Calculated properties

AuCl3 (P21/c) by evGW0@r²SCAN → calculated energy gap 4.05 eV
La8As4Sb3P (I4/mmm), +1.5% uniaxial strain along [001] by SOGGA → strain energy per atom 3.045 meV/atom, uniaxial normal stress (compression negative) 2.200 GPa
Sc2Pt8P (P4/mmm) by SevenNet-l3i5 (machine-learned potential) → bulk modulus B0 193 GPa
Li2BaGeSSe3 (P1) by DFT (LDA) → harmonic average of the effective mass of holes over crystal directions 0.812 m_0
Al4CuCo3 (P4/mmm), [100] axis strained by +2.4%, remaining dimensions unchanged by MACE-MPA-0 (machine-learned potential) → strain energy per atom 5.181 meV/atom, uniaxial normal stress (compression negative) 5.559 GPa
Ni2Ru2Ge3Si (Pm) by PET-OMat-S (machine-learned potential) (remark: without LO-TO splitting) → highest optical phonon frequency at Γ 371 cm^-1
Ge3Sn4 (R3c) by DFT (PBEsol) → formation enthalpy 0.13 eV atom⁻¹
Ga2Ni (P4/mmm) by DFT (LDA) → formation enthalpy -0.32 eV atom⁻¹
La2SiO5 (C2/c), biaxial ε∥ = -3%, (001) plane by DFT (r2SCAN) → strain energy per atom 10.37 meV/atom, average of the two in-plane principal stresses (tension taken as positive) -3.224 GPa
TiHfSi4 (F222), biaxial ε∥ = -1.2%, (001) plane by DFT (r2SCAN) → longest Si bond length in the first coordination shell 3.270 Å, lattice strain perpendicular to the (001) planes 0.331 %
GaAlNp (P3m1) by PET-OMat-S (machine-learned potential) → polycrystalline shear modulus in the Voigt-Reuss-Hill approximation 44.38 GPa, E_Hill 112.7 GPa, highest zone-center phonon frequency of the computed cell 287.3 cm^-1, total energy with respect to the P6/mmm configuration with 20% unlike-atom pairs -2.985 meV/atom, Poisson's ratio from the Hill-averaged bulk and shear moduli 0.270, isotropic aggregate VP 3.800 km s⁻¹
MnRb2Br4 (Fmmm) by SevenNet-l3i5 (machine-learned potential) → volume 35.9 Å^3/atom
Ga6K (Pm-3m) by DFT (LDA) → formation enthalpy 0.10 eV atom⁻¹
Zr2N2Te (Immm), biaxial ε∥ = +3%, (001) plane by r²SCANh → threshold energy for strong absorption (10 per micrometer) 2.851 eV, reflectance R at λ = 589 nm 28.03 %, refractive index at 589 nm 3.249, imaginary part of the refractive index at 589 nm 0.051, refractive index at 193 nm 2.006, imaginary part of the refractive index at 193 nm 1.477
Ag2PdSe (Cmcm) by DFT (r2SCAN) → longest Pd bond length in the first coordination shell 2.436 Å
Zn2LaSrSi2 (Pmma) by hybrid DFT (HSE06) → average DOS within approximately ±0.4 eV of the Fermi level 0.411 states/eV per atom